| crystal | symmetry | case | theory | remark | result |
|---|---|---|---|---|---|
| clean Si(001)-(2×1) with one C atom in the nearest equivalent top-layer site not bonded to the reaction site | - | reaction AsH3(g) → AsH2* + H* (dissociative adsorption) at the two atoms of one dimer (bare Si and bare Si), surface cell area 2.36 nm² | r2SCAN+rVV10 | - | change in activation energy on including ZPE, with the adsorbed state as the initial state -0.08 eV; ZPE contribution to the saddle-point energy relative to the separated reactants -0.01 eV; zero-point correction to E_ads before reaction 0.07 eV; ΔE_ZPE of the product state, referenced to the separated reactants 0.07 eV |
| gaseous SiCl3(Me-amd) | - | name: trichloro(N,N'-dimethylacetamidinato)silane | binary-encounter-Bethe (BEB) theory on Hartree-Fock orbitals with an ωB97M-V threshold | not checked against measurements | peak electron-impact TICS 25.0 Å²; electron energy at the ionization cross section maximum 74 eV |
| NH2/H-terminated AlN(10-10), with one NH2 per surface Al and one H per surface N | - | reaction N-H* + SiH(NMe2)3 → N-SiH(NMe2)2* + HNMe2 (first ligand exchange), surface cell area 0.93 nm² | transition-state theory on rev-vdW-DF2//r2SCAN+rVV10 | r2SCAN+rVV10 missed its lab check on barriers; other bonds change too | common logarithm of the rate constant in s⁻¹ for the adsorbed reactant to cross the barrier at 100 °C -4.3; common logarithm of the rate constant in s⁻¹ for the adsorbed reactant to cross the barrier at 200 °C -0.8; common logarithm of the rate constant in s⁻¹ for the adsorbed reactant to cross the barrier at 300 °C 1.4; common logarithm of the rate constant in s⁻¹ for the adsorbed reactant to cross the barrier at 400 °C 3.0 |
| adsorbed CH3C(CH2)OH on Al/Co-terminated CoAl(110) | - | - | r2SCAN+rVV10//rev-vdW-DF2 | the same calculation in rev-vdW-DF2 missed its lab check; the slab's lower magnetic state isn't used | binding energy to the surface (negative if bound) -1.88 eV; formation energy E_f with respect to gaseous CH4, H2O and H2 1.85 eV |
| otherwise hydrogen-terminated Si(001)-2×1 surface | - | reaction AlCl3(g) → AlCl2* + Cl* (dissociative adsorption) at the two atoms of one dimer (bare Si and bare Si), 2.36 nm² surface cell | r2SCAN+rVV10 | its k-points omit Γ, so the gap may be too wide; the saddle may be that of another motion | calculated thin-slab band gap with surface states for the activated complex 1.97 eV |
| aqueous Si–O hydrolysis (cluster: SiF3-OSiH3, model for: SiO2, reagent: H2O, assisting species: HF) | - | with 3 extra explicit water molecules and 1 M etchant, via an associative route | ωB97M-V/C-PCM//B3LYP-D4 | this method missed its lab check | ΔG of the reactant complex vs. separated reactants (25 °C) 29.7 kJ/mol; ΔG_TS1 relative to the sum of the isolated reactants (Si–O bond making, T = 25 °C) 41.9 kJ/mol; Gibbs free energy of the first intermediate (adduct) relative to the separated reactants at 25 °C 25.3 kJ/mol; Gibbs energy ΔG at 25 °C of transition state 2 (2 hydrogen transfers) referenced to infinitely separated reactants 40.6 kJ/mol; ΔG(separated reactants → adduct Int2) at 25 °C 29.8 kJ/mol; Gibbs energy ΔG at 25 °C of the third intermediate (an adduct) referenced to infinitely separated reactants 45.7 kJ/mol |
| methylated amorphous SiO2 (a model of SiOCH), with 2.8 Si-CH3 and 1.4 OH per nm² | - | reaction [C2H3O2]* + CoCp2 → C5H5* + [C2H3O2]Co(C5H5) (CoCp2 = bis(cyclopentadienyl)cobalt) at a full inhibitor layer of acetic acid (bound by AcOH + OH* → C2H3O2* + H2O; 0.7 per nm²), 1.45 nm² cell | HSE06-D3(BJ)//r2SCAN+rVV10 | not checked against measurements; a higher saddle may lie on the way; from a constrained structure, not a true saddle; its electronic state is in doubt; one patch of a glass that a learned potential made; the slab may have a lower form | ΔE_TS (vs. separated reactants) 1.63 eV; activation barrier from the adsorbed state 2.26 eV |
| a free-standing (010) film of 2 cation layers cut from polar orthorhombic (Pca21) ZrO2 | - | polar axis c, bare | HSE06 on r2SCAN+rVV10 geometries | not checked against measurements | ΔE_bulk of the parent phase relative to the m-phase (P21/c) 62.7 meV per cation |
| gaseous CF3SH | - | name: trifluoromethanethiol | PBE0-D3(BJ)//ωB97X-D3(BJ) | not checked against measurements | adiabatic electron affinity for forming the anion as weakly bound fragments 0.90 eV; VDE (anion optimizes to a loose complex of fragments) 2.78 eV |
| gaseous dmbd | - | name: 2,3-dimethyl-1,3-butadiene | binary-encounter-Bethe (BEB) theory on Hartree-Fock orbitals with an ωB97M-V threshold | not checked against measurements | k_ion (Maxwellian electrons, k_BT = 2 eV) 4.3e-16 m³/s; k_ion (Maxwellian electrons, k_BT = 3 eV) 3.1e-15 m³/s; k_ion (Maxwellian electrons, k_BT = 5 eV) 1.9e-14 m³/s; k_ion (Maxwellian electrons, k_BT = 10 eV) 9.8e-14 m³/s |
| Sm-substituted m-phase ZrO2 (P21/c) with a Sm cation fraction of 12.5% and a compensating O-vacancy fraction of 3.12% | - | fully relaxed, single Zr28Sm4O62 SQS | r2SCAN+rVV10 | - | average Bader charge of Sm 2.20 e; average Bader charge of Zr 2.67 e; average Bader charge of O -1.35 e |
| C49 HfSi2 | Cmcm | (110) single crystal, transport along [001], fully diffuse surface scattering (p = 0) | r2SCAN + a Boltzmann size-effect model | not checked against measurements; its bulk resistivity comes from a calculation that missed its lab check | line resistivity at 295 K (5 nm CD, aspect ratio 1) 40.0 μΩ cm; line resistivity at 295 K (10 nm CD, aspect ratio 1) 25.9 μΩ cm; line resistivity at 295 K (20 nm CD, aspect ratio 1) 18.7 μΩ cm |